Simulation summary

According to CCSD(T)//ωB97X-D3(BJ), dissociative electron attachment to gas-phase W(NH2)3 forming NH2⁻ and W(NH2)2 (remark: not checked against measurements; a ground state's spin is unsure) has an E_th (thermochemical, 0 K) of 3.36 eV.
At the ωB97M-V/C-PCM//B3LYP-D4 with no outer waters and a literature proton hydration energy level, the aqueous equilibrium [Zr(OH)4(H2O)2] + H2NSO3⁻ + H⁺ ⇌ [Zr(H2NSO3)(OH)3(H2O)3] (ligand, in any protonation state: sulfamate) (remark: not checked against measurements, and ωB97M-V/SMD's mean absolute error on binding constants is 8.1 log units) shows a base-10 logarithm of the equilibrium constant at 25 °C of 2.0.
At the LAK on r²SCAN geometries level, an In atom (bonded to 6 O at 2.05 to 2.41 Å) in amorphous In-Zn mixed oxide with a molar In-to-Zn ratio of 1:1 (undefected host, quenched structure no. 1) (remark: such values missed their lab check, which had only other elements; a learned potential made the glass) shows a QCC C_Q for In-115 of 317 MHz.
At the B3LYP-D4/C-PCM with no outer waters level, aqueous [CdCl2(OH)(H2O)2]⁻ (trigonal bipyramidal, singlet) shows a r(O–H) for the most positive H of 0.971 Å, an E_ZPE of 156.2 kJ mol⁻¹ and a ligancy of Cd of 5.